r2SCAN predicts that Ag on Cu's site at the top of the slip by 1/6[11-2] on (111) in Cu (Fm-3m) has a Bader charge of Ag (on the site nearest the fault plane) of -0.17 e, a distance from Ag to its nearest atom (on the site nearest the fault plane) of 2.546 Å, a Bader charge of Ag (far from the fault) of -0.17 e, a distance from Ag to its nearest atom (far from the fault) of 2.584 Å and a relaxation volume (far from the fault) of 6.2 Å³.

rev-vdW-DF2 gives CH3OH* on Cl-precovered Rh(111), 6.0 Cl nm⁻² (cell cross-section 1.01 nm^2) (remark: this method missed its lab check on clean surfaces) an adsorption energy (negative if bound) of -0.75 eV and a change in adsorption energy from the clean surface (positive if weaker) of -0.10 eV.

rev-vdW-DF2 gives an ordered monolayer of the alcohol C10H5F17O (R-OH → RO* + H*, R = 1H,1H,2H,2H-perfluorodecyl, H* on a surface anion) on adsorbate-free monoclinic WO3(001) surface (molecules packed at 3.69 per nm², 2 to a cell) (remark: this kind of calculation missed its lab check; protons moved, so the layer isn't quite the equation's product) a monolayer thickness (from the uncoated surface's top atom to the molecules', not counting H) of 12.8 Å.

HSE06 on r2SCAN geometries predicts that an O atom (bonded to 2 Ga and 1 Zn; 2.58 Å from the defect) at an O vacancy holding two H (charge 0; as two H on metals; the missing O was bonded to 2 In, 1 Ga and 1 Zn; nearest metals In at 1.6 Å, Ga at 1.8 Å, Zn at 2.7 Å, In at 3.3 Å and Ga at 3.8 Å) in amorphous indium gallium zinc oxide with an atomic ratio of In:Ga:Zn = 1:3:2 (remark: such values missed their lab check; a learned potential made the glass; the structure isn't a minimum in HSE06; includes a lasting rearrangement of the glass) has a quadrupole coupling C_Q of ¹⁷O of 5.07 MHz.